DFT results

[r²SCAN] Ti4AuZnC2 [No. 187], N_{C} defect, 1 of 8 replaced: lattice parameter along the a axis = 3.047 Å, lattice parameter c = 13.62 Å, average distance from the impurity site to the 6 nearest atoms = 2.093 Å, change in average atomic volume = -0.561 %
[r²SCAN] Y3NiSn5 [No. 157], Bi_{Sn} defect (9-fold site), 1 of 15 replaced: lattice parameter along the a axis = 7.819 Å, lattice parameter c = 4.202 Å, average distance from the impurity site to the 9 nearest atoms = 3.236 Å, change in average atomic volume = 1.187 %
[r²SCAN] Ga2Al3P3Sb2 [No. 8], Bi_{Sb} defect (site 2 of 2), 1 of 6 replaced: lattice parameter along the a axis = 13.49 Å, lattice constant b = 4.062 Å, lattice parameter c = 9.955 Å, average distance from the impurity site to the 4 nearest atoms = 2.673 Å, change in average atomic volume = 0.512 %
[r²SCAN] ScRhPtZn [No. 216]: lattice parameter along the a axis = 6.250 Å, density ρ = 11.11 g/cm^3, average nearest-neighbor distance = 2.706 Å, average distance between Rh and its 8 nearest neighbours = 2.706 Å
[r²SCAN] Mg3Y2Cu [No. 166], Ag_{Cu} defect, 1 of 4 replaced: lattice parameter along the a axis = 5.871 Å, lattice parameter c = 14.17 Å, average distance from the impurity site to the 6 nearest atoms = 2.943 Å, change in average atomic volume = 1.038 %
[r²SCAN] YMnSi [No. 62]: lattice parameter along the a axis = 6.985 Å, lattice constant b = 4.122 Å, lattice parameter c = 8.001 Å
[r²SCAN] CsNaSb [No. 139], As_{Sb} defect, 1 of 10 replaced: lattice parameter along the a axis = 5.501 Å, lattice parameter c = 16.46 Å, average distance from the impurity site to the 5 nearest atoms = 2.971 Å, change in average atomic volume = -1.601 %
[HSE06] wolframite InNbO4, Ru_{In} defect, 1 of 4 replaced: lattice parameter along the a axis = 4.784 Å, lattice constant b = 5.741 Å, lattice parameter c = 5.137 Å, average distance from the impurity site to the 6 nearest atoms = 2.065 Å, change in average atomic volume = -2.120 %
[r²SCAN] L12 Pd3Sn, Ag_{Pd} defect, 1 of 24 replaced: lattice parameter along the a axis = 4.008 Å, average distance from the impurity site to the 12 nearest atoms = 2.852 Å, change in average atomic volume = 0.424 %
[r²SCAN] InAl5P4Sb2 [No. 156], Sn_{Al} defect (site 1 of 5), 1 of 15 replaced: lattice parameter along the a axis = 4.097 Å, lattice parameter c = 20.12 Å, average distance from the impurity site to the 4 nearest atoms = 2.662 Å, change in average atomic volume = 1.502 %
[r²SCAN] In2GaAlP4 [No. 38]: lattice parameter along the a axis = 4.009 Å, lattice constant b = 8.018 Å, lattice parameter c = 11.41 Å
[r²SCAN] Nb5Si3 [No. 69], Ir_{Nb} defect (site 1 of 3), 1 of 20 replaced: lattice parameter along the a axis = 9.224 Å, lattice constant b = 9.230 Å, lattice parameter c = 11.98 Å, average distance from the impurity site to the 4 nearest atoms = 2.477 Å, change in average atomic volume = -1.020 %